When a freestanding HfO2 membrane with (101) faces and 8 cation layers, derived from the polar oIII polymorph (Pca2_1) (polar axis c, in-plane lattice relaxed, with areas as cut, with 1 × (OH⁻ added on the positive face and H⁺ added on the negative face) per 36 Å² cell) is calculated with r2SCAN+rVV10 (remark: not checked against measurements), the polar displacement in the film's middle as a share of the bulk's (along the bulk's direction) is 113 %, the polar displacement of the cations relative to the anions in the film's middle (in-plane magnitude) is 0.225 Å and the polar displacement of the cations relative to the anions in the film's middle (toward the positive face) is 0.235 Å.

When a freestanding Hf0.5Zr0.5O2 membrane with (001) faces and 2 cation layers, derived from the polar oIII polymorph (Pca2_1) (P ∥ c, alternating Hf/Zr planes, 2 H2O(ads)/26 Å² on each face) is calculated with r2SCAN+rVV10 (remark: not checked against measurements; it may have no barrier to the lower form; only metastable), the polar displacement in the film's middle as a share of the bulk's (along the bulk's direction) is 28 %, the polar displacement of the cations relative to the anions in the film's middle (in-plane magnitude) is 0.051 Å and the polar displacement of the cations relative to the anions in the film's middle (toward the positive face) is 0.082 Å.

When a free-standing (011) film of 12 cation layers cut from polar orthorhombic (Pca21) ZrO2 (polar axis c, with 1 × (F⁻ added on the positive face and O replaced by F on the negative face) per 38 Å² cell) is calculated with r2SCAN+rVV10 (remark: not checked against measurements), the polar displacement in the film's middle as a share of the bulk's (along the bulk's direction) is 104 %, the polar displacement of the cations relative to the anions in the film's middle (in-plane magnitude) is 0.206 Å and the polar displacement of the cations relative to the anions in the film's middle (toward the positive face) is 0.220 Å.